Simulation summary

We ran r²SCAN+rVV10 on an antiparallel bilayer of Bi2Se3 on InSe with its upper layer shifted 5/12 of the cell's long diagonal from AbbA AcBaC stacking (sites lettered from the bottom, anions in capitals, strained to a common lattice, AbbA BaCbA is at 1/3) (remark: not checked against measurements) and found that its energy relative to AbbA BaCbA stacking is 9.93 meV per unit cell, its perpendicular distance between facing atomic planes of neighbouring layers is 3.131 Å and its potential step (top vacuum minus bottom vacuum) is 8.6 mV.